formula, space group, system, theory, remark, result
Si3GeC2, Cc, -1.2% biaxial strain in the (001) plane, r2SCAN, -, strain-induced change in total energy 5.254 meV per atom; average in-plane stress (tensile positive) -5.324 GPa
ordered Ga0.75Al0.25Sb, "R3m, rhombohedral", -, PBEsol, -, atomic volume 28.8 Å³/atom
Al2GaN3, "P3m1, trigonal", -, PBEsol, doubtful, CBM effective mass 0.25 m_e
W2NiCuAl4, P4/mmm, +1.6% biaxial strain in the (001) plane, PBEsol, -, lattice strain perpendicular to the (001) planes -2.001 %
Hg3Bi2, P-3m1, -, PBEsol, doubtful: it relaxed to a cell whose proportions differ from the given one's by over 8%, atomic volume 30.3 Å³/atom
O6SnSr2Zr, "C2/m, monoclinic", -, SevenNet-0 (machine-learned potential), -, atomic volume 14.1 Å³/atom
alpha-PbO2-type O2Ti, -, (010) in-plane biaxial strain of -3%, PET-MAD-S 1.6 (machine-learned potential), -, strain-induced change in total energy 20.76 meV per atom; average in-plane stress (tensile positive) -11.02 GPa
CuO, -, sheet, SevenNet-0 (machine-learned potential), doubtful, minimum optical phonon frequency ω_min at the Γ point (imaginary modes negative) 219.3 1/cm